Simulation summary

* Be₂CaAs₂(11-20) surface (space group P-3m1), 5.7 Å film: optB86b-vdW ionization energy 4.31 eV